DFT results

| compound | space group | method | calculated band-gap energy [eV] |
|---|---|---|---|
| monoclinic Ti3CO3 | P21/m | hybrid DFT (HSE06) | 0.00 |